a-In–Ga–Zn–O with cation ratio In:Ga:Zn = 1:1:2, Zn atom (bonded to 4 O; 2.85 Å from the defect) at an O vacancy with one H 2.2 Å away (charge -1; as H on metal; the missing O was bonded to 2 Ga and 1 Zn; the metals nearest to the vacant site are Ga at 1.6 Å, Zn at 1.7 Å, Ga at 2.7 Å, Zn at 3.1 Å and Zn at 3.2 Å) | r2SCAN (remark: such values missed their lab check; a learned potential made the glass; metals trap two of the electrons, and in HSE06 such forms are almost never as stable as charge +1; includes a lasting rearrangement of the glass) | electric quadrupole interaction constant C_Q(⁶⁷Zn) -24.7 MHz | quadrupolar asymmetry 0.56
non-crystalline In-Zn oxide of metal composition In:Zn = 1:5, Zn atom (bonded to 4 O; 3.47 Å from the defect) at an O vacancy (charge 0; the missing O was bonded to 1 In and 3 Zn; nearest metals Zn at 1.7 Å, Zn at 1.7 Å, Zn at 1.7 Å, In at 2.5 Å and In at 3.4 Å) | LAK on r2SCAN geometries (remark: such values missed their lab check; a learned potential made the glass) | electric quadrupole interaction constant C_Q(⁶⁷Zn) -20.3 MHz
amorphous Ga-Zn oxide (Ga:Zn = 1:5), Zn atom (bonded to 4 O at 1.94 to 2.04 Å) (the higher in coupling of 2 such), defect-free, quenched sample 6 | r2SCAN (remark: such values missed their lab check; a learned potential made the glass) | electric quadrupole interaction constant C_Q(⁶⁷Zn) 16.2 MHz | quadrupolar asymmetry 0.69
non-crystalline Ga-Zn oxide of metal composition Ga:Zn = 1:2, Zn atom (bonded to 4 O; 3.35 Å from the defect) at interstitial H (charge -1; as H on metal; nearest metals Zn at 1.7 Å, Ga at 1.8 Å, Ga at 2.7 Å, Zn at 2.8 Å and Zn at 3.0 Å) | LAK on r2SCAN geometries (remark: such values missed their lab check; a learned potential made the glass; usually not the lowest form at this charge; includes a lasting rearrangement of the glass) | electric quadrupole interaction constant C_Q(⁶⁷Zn) 17.6 MHz
non-crystalline In-Zn oxide of metal composition In:Zn = 1:2, Zn atom (bonded to 4 O; 3.53 Å from the defect) at interstitial H (charge -1; as a hydroxyl; nearest metals Zn at 2.4 Å, Zn at 2.5 Å, Zn at 2.5 Å, Zn at 2.5 Å and In at 3.1 Å) | LAK on r2SCAN geometries (remark: such values missed their lab check; a learned potential made the glass; it may ionize in a larger cell; metals trap two of the electrons, and in HSE06 such forms are almost never as stable as charge +1; includes a lasting rearrangement of the glass) | electric quadrupole interaction constant C_Q(⁶⁷Zn) 25.1 MHz
a-In–Ga–Zn–O with cation ratio In:Ga:Zn = 5:1:3, Zn atom (neighbours O at 1.90, 2.03, 2.06 and 2.20 Å; H at 1.73 Å; nearest metal Zn at 2.93 Å; 1.73 Å from the defect) at interstitial H (charge -1; as H on metal; nearest metals Zn at 1.7 Å, Zn at 1.9 Å, In at 2.3 Å, Ga at 2.4 Å and Zn at 3.1 Å) | r2SCAN (remark: such values missed their lab check; a learned potential made the glass; usually not the lowest form at this charge) | electric quadrupole interaction constant C_Q(⁶⁷Zn) 14.0 MHz | quadrupolar asymmetry 0.67
amorphous Ga-Zn oxide (Ga:Zn = 1:1), Zn atom (bonded to 4 O at 1.91 to 2.09 Å), defect-free, quenched sample 3 | HSE06 on r2SCAN geometries (remark: such values missed their lab check; a learned potential made the glass; the sign means little, as η is near 1) | electric quadrupole interaction constant C_Q(⁶⁷Zn) -23.8 MHz
non-crystalline In-Zn oxide of metal composition In:Zn = 2:1, Zn atom (bonded to 4 O at 1.94 to 2.01 Å), pristine structure from quench run 3 | HSE06 on r2SCAN geometries (remark: such values missed their lab check; a learned potential made the glass) | electric quadrupole interaction constant C_Q(⁶⁷Zn) 7.6 MHz
amorphous In-Ga-Zn oxide (In:Ga:Zn = 1:3:6), Zn atom (bonded to 4 O; to 5 O without the defect; 3.15 Å from the defect) at an O vacancy (charge +2; the missing O was bonded to 2 Ga and 1 Zn; nearest metals Ga at 1.8 Å, Zn at 1.9 Å, Ga at 2.7 Å, In at 3.1 Å and Zn at 3.1 Å) | r2SCAN (remark: such values missed their lab check; a learned potential made the glass) | electric quadrupole interaction constant C_Q(⁶⁷Zn) -15.3 MHz | quadrupolar asymmetry 0.79
non-crystalline Ga-Zn oxide of metal composition Ga:Zn = 2:1, Zn atom (bonded to 4 O; 3.73 Å from the defect) at an O vacancy (charge +2; the missing O was bonded to 2 Ga and 1 Zn; nearest metals Zn at 2.6 Å, Zn at 3.0 Å, Ga at 3.1 Å, Ga at 3.2 Å and Ga at 3.6 Å) | HSE06 on r2SCAN geometries (remark: such values missed their lab check; a learned potential made the glass) | electric quadrupole interaction constant C_Q(⁶⁷Zn) -18.3 MHz
non-crystalline In-Zn oxide of metal composition In:Zn = 1:1, Zn atom (with a share of the trapped electrons; neighbours O at 1.98, 2.02 and 2.10 Å; nearest metal In at 2.72 Å; 4.08 Å from the defect) at interstitial H (charge -1; as a hydroxyl; nearest metals Zn at 2.5 Å, Zn at 2.6 Å, Zn at 2.7 Å, In at 2.9 Å and Zn at 3.2 Å) | r2SCAN (remark: such values missed their lab check; a learned potential made the glass; it may ionize in a larger cell; metals trap two of the electrons, and in HSE06 such forms are almost never as stable as charge +1) | electric quadrupole interaction constant C_Q(⁶⁷Zn) 15.1 MHz | quadrupolar asymmetry 0.31
a-InGaZnO4, Zn atom (bonded to 5 O; 2.41 Å from the defect) at an O vacancy with one H 2.4 Å away (charge -1; as H on metal; the missing O was bonded to 3 In and 1 Ga; the metals nearest to the vacant site are Ga at 1.4 Å, In at 1.9 Å, In at 2.1 Å, In at 2.5 Å and Ga at 3.4 Å) | HSE06 on r2SCAN geometries (remark: such values missed their lab check; a learned potential made the glass; it may ionize in a larger cell; metals trap two of the electrons, and in HSE06 such forms are almost never as stable as charge +1; the sign means little, as η is near 1) | electric quadrupole interaction constant C_Q(⁶⁷Zn) 5.8 MHz
a-In–Ga–Zn–O with cation ratio In:Ga:Zn = 1:2:1, Zn atom (bonded to 4 O at 1.96 to 2.17 Å), pristine structure from quench run 5 | r2SCAN (remark: such values missed their lab check; a learned potential made the glass) | electric quadrupole interaction constant C_Q(⁶⁷Zn) -20.9 MHz | quadrupolar asymmetry 0.75
amorphous In-Zn oxide (In:Zn = 1:3), Zn atom (bonded to 4 O at 1.93 to 2.26 Å), defect-free, quenched sample 5 | r2SCAN (remark: such values missed their lab check; a learned potential made the glass) | electric quadrupole interaction constant C_Q(⁶⁷Zn) 36.2 MHz | quadrupolar asymmetry 0.17
a-In–Ga–Zn–O with cation ratio In:Ga:Zn = 2:1:3, Zn atom (bonded to 4 O; to 5 O without the defect; 2.74 Å from the defect) at interstitial H (charge -1; as a hydroxyl; nearest metals Ga at 2.3 Å, In at 2.7 Å, Zn at 2.7 Å, In at 2.9 Å and In at 3.0 Å) | r2SCAN (remark: such values missed their lab check; a learned potential made the glass; the structure isn't a minimum in HSE06; it may ionize in a larger cell; metals trap two of the electrons, and in HSE06 such forms are almost never as stable as charge +1) | electric quadrupole interaction constant C_Q(⁶⁷Zn) -7.9 MHz | quadrupolar asymmetry 0.62
a-In–Ga–Zn–O with cation ratio In:Ga:Zn = 5:1:6, Zn atom (bonded to 4 O; 2.43 Å from the defect) at interstitial H (charge -1; as a hydroxyl; nearest metals Zn at 2.4 Å, Zn at 2.4 Å, In at 2.6 Å, In at 2.7 Å and Ga at 3.1 Å) | r2SCAN (remark: such values missed their lab check; a learned potential made the glass; it may ionize in a larger cell; metals trap two of the electrons, and in HSE06 such forms are almost never as stable as charge +1) | electric quadrupole interaction constant C_Q(⁶⁷Zn) -16.3 MHz | quadrupolar asymmetry 0.30
amorphous In-Ga-Zn oxide (In:Ga:Zn = 3:1:1), Zn atom (bonded to 4 O; 2.42 Å from the defect) at an O vacancy with one H 2.7 Å away (charge -1; as H on metal; the missing O was bonded to 2 In and 1 Ga; the metals nearest to the vacant site are In at 1.5 Å, Ga at 1.7 Å, In at 2.9 Å, Zn at 3.2 Å and In at 3.3 Å) | HSE06 on r2SCAN geometries (remark: such values missed their lab check; a learned potential made the glass; metals trap two of the electrons, and in HSE06 such forms are almost never as stable as charge +1; includes a lasting rearrangement of the glass; the sign means little, as η is near 1) | electric quadrupole interaction constant C_Q(⁶⁷Zn) 18.5 MHz
a-In–Ga–Zn–O with cation ratio In:Ga:Zn = 1:1:4, Zn atom (bonded to 5 O at 1.97 to 2.48 Å), pristine structure from quench run 6 | r2SCAN (remark: such values missed their lab check; a learned potential made the glass) | electric quadrupole interaction constant C_Q(⁶⁷Zn) -18.1 MHz | quadrupolar asymmetry 0.18
a-In–Ga–Zn–O with cation ratio In:Ga:Zn = 3:1:2, Zn atom (bonded to 4 O; 3.84 Å from the defect) at an O vacancy holding two H (charge 0; as two H on metals; the missing O was bonded to 2 In, 1 Ga and 1 Zn; nearest metals In at 2.0 Å, In at 2.2 Å, Ga at 2.3 Å, Zn at 2.8 Å and Ga at 3.3 Å) | r2SCAN (remark: such values missed their lab check; a learned potential made the glass; includes a lasting rearrangement of the glass) | electric quadrupole interaction constant C_Q(⁶⁷Zn) 37.8 MHz | quadrupolar asymmetry 0.50
non-crystalline Ga-Zn oxide of metal composition Ga:Zn = 5:1, Zn atom (bonded to 5 O; 3.35 Å from the defect) at interstitial H (charge -1; as H on metal; nearest metals Ga at 1.5 Å, Ga at 2.7 Å, Ga at 2.8 Å, Ga at 3.2 Å and Zn at 3.4 Å) | HSE06 on r2SCAN geometries (remark: such values missed their lab check; a learned potential made the glass; usually not the lowest form at this charge) | electric quadrupole interaction constant C_Q(⁶⁷Zn) 19.7 MHz
a-In–Ga–Zn–O with cation ratio In:Ga:Zn = 3:2:1, Zn atom (bonded to 3 O; to 4 O without the defect; 2.54 Å from the defect) at an O vacancy holding one H (charge +1; as H on metal; the missing O was bonded to 1 Ga and 3 Zn; nearest metals Ga at 1.8 Å, Zn at 2.1 Å, Zn at 2.4 Å, Zn at 2.5 Å and In at 3.2 Å) | HSE06 on r2SCAN geometries (remark: such values missed their lab check; a learned potential made the glass) | electric quadrupole interaction constant C_Q(⁶⁷Zn) 58.2 MHz